Computed values

Q: What does SevenNet-l3i5 (machine-learned potential) give for In6AsS4 (space group Cmcm)?
A: The minimum optical phonon frequency ω_min at the Γ point (imaginary modes negative) is 21.48 1/cm.

Task: estimate the PET-OMat-S (machine-learned potential) result for Mn2Al3Ga3 (space group Cmm2).
Answer: minimum optical phonon frequency ω_min at the Γ point (imaginary modes negative) 96.00 1/cm

Task: estimate the MACE-MPA-0 (machine-learned potential) result for Nb2V2B3 (space group No. 12).
Answer: minimum optical phonon frequency ω_min at the Γ point (imaginary modes negative) 160.6 1/cm

Task: estimate the HISS result for LuSc2ZnN (space group No. 123).
Answer: minimum optical phonon frequency ω_min at the Γ point (imaginary modes negative) 116.4 1/cm

Task: estimate the PBEsol result for SrMgLa2O5 (space group No. 71).
Answer: minimum optical phonon frequency ω_min at the Γ point (imaginary modes negative) -73.39 1/cm

Task: estimate the PBEsol result for Y5Ti3N8 (space group No. 139) (C2/m order with 58% unlike pairs).
Answer: minimum optical phonon frequency ω_min at the Γ point (imaginary modes negative) -135.4 1/cm

Q: What does r2SCAN give for magnesium boron nitride (space group No. 123) (+1.5% biaxial strain in the (100) plane, other dimensions held)?
A: The minimum optical phonon frequency ω_min at the Γ point (imaginary modes negative) is 150.4 1/cm.

Task: estimate the GFN1-xTB (tight binding) result for Pb4HgTe5 (space group C2/m).
Answer: minimum optical phonon frequency ω_min at the Γ point (imaginary modes negative) 54.93 1/cm

Task: estimate the PBEsol result for Cs2TlRhCl6 (space group No. 225).
Answer: minimum optical phonon frequency ω_min at the Γ point (imaginary modes negative) 32.83 1/cm, average ε∞ 5.255, static refractive index n(0) averaged over directions 2.292 and birefringence (ne − no) 0.000

Q: What does PET-OMat-S (machine-learned potential) give for Eu3TiPt4 (space group No. 123)?
A: The minimum optical phonon frequency ω_min at the Γ point (imaginary modes negative) is 34.12 1/cm.

Task: estimate the GFN1-xTB (tight binding) result for TiMo2S8 (space group No. 12).
Answer: minimum optical phonon frequency ω_min at the Γ point (imaginary modes negative) -77.98 1/cm

Q: What does SevenNet-0 (machine-learned potential) give for Y2AsBi (space group P4/mmm)?
A: The minimum optical phonon frequency ω_min at the Γ point (imaginary modes negative) is 42.96 1/cm.

Q: What does LDA give for Mg2Cu (space group Fm-3m)?
A: The minimum optical phonon frequency ω_min at the Γ point (imaginary modes negative) is 198.6 1/cm.

Task: estimate the r2SCAN result for orthopyroxene magnesium metagermanate (-1.5% biaxial strain in the (001) plane).
Answer: minimum optical phonon frequency ω_min at the Γ point (imaginary modes negative) 59.00 1/cm

Q: What does EAM (force field) give for ZrTaAg8 (space group No. 12)?
A: The minimum optical phonon frequency ω_min at the Γ point (imaginary modes negative) is 11.01 1/cm.

Task: estimate the PBEsol result for Ag7Ga3 (space group No. 12).
Answer: minimum optical phonon frequency ω_min at the Γ point (imaginary modes negative) 39.57 1/cm